Formula	System	Method	Remark	(+2/+1) charge transition level above the VBM of amorphous InGaZnO4 [eV]	(+2/-2) charge transition level above the VBM of amorphous InGaZnO4 [eV]	(+1/0) charge transition level above the VBM of amorphous InGaZnO4 [eV]
N on O's site with added F near the interface of amorphous SiO2 on amorphous InGaZnO4	1.3 Å into the amorphous InGaZnO4 from interface 1	r²SCAN	one site in one model; one charge is only metastable; the glass itself may hold the carrier; includes a wider rearrangement of the stack; an unsure charge correction; its depth differs with its charge; the same calculation in HSE06 missed its lab check	1.74	1.53	2.10